Simulation summary

Compound; Symmetry; Case; Functional; Remark; Result
Mg2PbS3(11-20); P-3m1, trigonal; thickness t = 9.5 Å; r²SCAN+D3(BJ); -; calculated Eg 1.20 eV
TaV3Te8; R-3m, rhombohedral; sheet, layer number N = 1; r²SCAN+D3(BJ); -; "N(E) within ~0.2 eV of EF 0.635 states/eV per atom; spin polarization near the Fermi level 68.98 %; largest local magnetic moment (spin contribution) 1.739 Bohr magnetons"
AgZn2MnS4; I-42m, tetragonal; In dopant on a Zn site (In_Zn), substitution level 1/8; AM05; doubtful: it includes the strain energy of another functional's geometry; substitution energy -0.06 eV
LaY3Ru4Pb4Si4; Cm, monoclinic; -; PET-OMat-S (machine-learned potential); -; heat of formation -0.60 eV/atom
Ba2LaO3(001); Immm, orthorhombic; thickness t = 11.5 Å; HSE06 hybrid DFT; -; calculated Eg 0.00 eV
NaLiZnSe2(010); C2/m, monoclinic; thickness t = 6.1 Å; HSE06 hybrid DFT; -; "mean NN distance 2.470 Å; z_max − z_min of the slab's atomic positions 4.385 Å; closest atom–atom distance 2.376 Å"
Ca2Pd3; P4/mbm; (100) surface, 10.5 Å film; MACE-MPA-0 (machine-learned potential); -; γ_surf 0.86 J/m^2
Zr2Au2In; P42/mnm; -; MACE-MPA-0 (machine-learned potential); -; "G_Hill 39.94 GPa; Young's modulus (Voigt–Reuss–Hill average) 107.8 GPa; elastic tensor component C11 160.4 GPa; elastic tensor component C12 93.29 GPa; elastic tensor component C13 97.78 GPa; elastic tensor component C33 175.0 GPa"
BaSr2O3(100); Immm, orthorhombic; thickness t = 5.5 Å; r²SCAN+D4; -; ionization potential (IP) 2.77 eV
RuFeIr3; -; (001) film, thickness ≈ 10 Å, indices referred to the ordered cell, Pd substituted for the outermost Ir; BEEF-vdW; -; magnetic moment per atom 0.37 μB per atom
Nb4AuAlC2; P-6m2; (11-20) surface, 6.2 Å film; r2SCAN meta-GGA; doubtful: the cells may differ in a second way, such as a distortion that only some of them made, so their differences needn't come from the stated change; N(E) within ~0.2 eV of EF 0.501 states/eV per atom
CoNi2Si3; P21/m, monoclinic; -; r2SCAN meta-GGA; -; average volume per atom 11.2 Å^3/atom
W4Mo4CoNi; P1; -; PBEsol+DMFT; -; calculated Eg 0.00 eV
MoInO4(010); Cmmm, orthorhombic; thickness t = 13.6 Å; DFT (PBEsol); doubtful: the cell isn't fully relaxed; magnetic moment per atom 0.14 μB per atom
ZrNbMoN3; P-3m1, trigonal; -; SG4; -; N(E) within ~0.4 eV of EF 0.408 states/eV per atom
BaGa(100); I4/mmm, tetragonal; thickness t = 7.3 Å; v2-sregTM; -; calculated Eg 0.00 eV
Y8Sb3Te4; C2/m, monoclinic; S dopant on a Te site (S_Te) (site 3 of 3), substitution level 1/8; DFT-LDA; -; N(E) within ~0.4 eV of EF 0.483 states/eV per atom
Ca2Mg3Ir; P63/mmc, hexagonal; Na dopant on a Ca site (Na_Ca), substitution level 1/12; r2SCAN meta-GGA; -; N(E) within ~0.4 eV of EF 0.537 states/eV per atom
AlB2-type TaB2; P6/mmm; Ti substituting for Ta, 1 in 8; DFT-LDA; -; N(E) within ~0.4 eV of EF 0.306 states/eV per atom
LaIrO4; P21/c, monoclinic; -; DFT (PBEsol); without LO-TO splitting; ω_max(Γ) 683 cm⁻¹
SrSm2Al2O7; I4/mmm, tetragonal; -; PBEsol+SOC; -; "calculated width of the largest electronic gap close to EF 1.748 eV; calculated highest occupied to lowest unoccupied eigenvalue gap 0.000 eV"
Bi2O2Te; I4/mmm, tetragonal; Mg dopant on a Bi site (Mg_Bi), 5.56% Mg-doped; r2SCAN meta-GGA; -; "a-axis length 3.967 Å; unit-cell edge length c 12.92 Å; ⟨dNN⟩ (dopant site, 4-fold coordination) 2.053 Å; relative change in volume per atom -0.114 %"
SrPb4SeS4; Imm2, orthorhombic; -; HSE06 hybrid DFT; -; "D_calc 6.825 g/cm3; mean NN distance 2.991 Å; a-axis length 4.257 Å; b 6.023 Å; unit-cell edge length c 21.33 Å; avg. distance from Se to its 6 NNs 3.049 Å"
antiperovskite Cu4N; Pm-3m, cubic; -; r2SCAN meta-GGA; -; N(E) within ~0.4 eV of EF 0.331 states/eV per atom